Computed values

Pt₂PdNi₄ in #12, spins ferromagnetic by DFT-PBEsol => lattice constant a 11.02 Å, lattice constant b 2.654 Å, lattice constant c 6.357 Å, density 13.92 g/cm³, mean distance to the nearest neighbour 2.508 Å, β of the conventional cell 110.2 °
HfZrPt₁₂In₂ in #139, +1.5% biaxial strain in the (110) plane by HSE12s => density of states within about 0.4 eV of the Fermi level 0.392 states/eV per atom, energy relative to the unstrained cell 5.163 meV/atom, mean in-plane stress, positive in tension 3.172 GPa
sodium cyanide (NaCN) in #160 by SCAN => calculated smallest direct gap 6.101 eV
sphalerite-type cadmium telluride, +1.5% shear strain between [001] and [110] by DFT-r2SCAN => energy relative to the unstrained cell 0.513 meV/atom, shear stress 0.299 GPa
C₉H₇As₃ in #2 by rVV10 => lowest optical phonon at the zone centre (negative if imaginary) 24.22 cm⁻¹
In₆PBi₂Sb₃ in #8 by DFT-r2SCAN => formation energy -0.17 eV per atom
Li₃NbS₂Se₂ in #35 by AM05 => calculated smallest direct gap 2.812 eV
Pb3Cd2S5 in I4/mmm by DFT-PBEsol (remark: without LO-TO splitting) => highest zone-center phonon frequency 296 cm⁻¹